When Zr-site Cr (Cr_Zr) in monoclinic zirconia (charge -1, spin 3/2, about C1 symmetry, nucleus: Zr with 7 O at 2.05 to 2.27 Å, 3.12 Å from the atom with the most spin) is calculated with PBEsol on HSE06 geometries (remark: hardly checked against measurements for such a metal; the isotropic part lacks core polarization), the ⁹¹Zr anisotropic hyperfine coupling constant b (A∥ = a + 2b) is -0.42 MHz. We ran HSE06 on an Al–W defect pair (Al_Zr–W_Hf) in HfZrO₄ (HZO) [Pc] (polar orthorhombic phase, Hf and Zr in alternate (001) planes, charge -3, spin 1, about C1 symmetry, nucleus: Zr with 7 O at 2.06 to 2.45 Å and 1 W at 2.77 Å, 2.77 Å from the atom with the most spin) (remark: hardly checked against measurements for such a metal; the isotropic part lacks core polarization) and found that its ⁹¹Zr anisotropic hyperfine coupling constant b (A∥ = a + 2b) is 1.79 MHz.